compound  symmetry  theory  result
SrCo3O4  P4/mmm  MACE-MPA-0 (machine-learned potential)  bulk modulus B_0 66 GPa
InGa2AuP4  P-42m  PET-OMat-S (machine-learned potential)  lowest q = 0 optical phonon frequency ν_opt (minus sign if imaginary) 57.25 cm⁻¹